rhombohedral In2N4ScY (R3m), (0001) in-plane biaxial strain of +2% by DFT (PBEsol) (remark: doubtful) => mean electron mass 0.37 electron masses
rhombohedral BiLuMg2O6 (R3) by DFT (PBEsol) => lowest optical phonon at the zone centre (negative if imaginary) 139.1 cm⁻¹, mean electronic relative permittivity 4.871, long-wavelength refractive index (mean over directions) 2.207
tetragonal GeO8Zr3 (I-42m), shear strain of +2.4% between the [001] and [110] directions by hybrid DFT (HSE06) => theoretical smallest direct gap 5.981 eV, energy relative to the unstrained cell 0.516 meV/atom, shear stress 0.642 GPa
monoclinic Al2Cu2HgS5 (Cc) by vdW-DF3-opt2 (remark: doubtful: it includes the strain energy of another functional's geometry) => energy relative to the Cm order with 68% unlike pairs 27.08 meV/atom